First-principles data

rock-salt KCl (Fm-3m, #225)
functional: LDA
calculated electronic band gap: 4.74 eV
lab value: band gap 8.7 eV (single crystal, direct)

trigonal KNaCd2Sb2 (P-3m1, #164)
functional: HSE06
calculated electronic band gap: 0.56 eV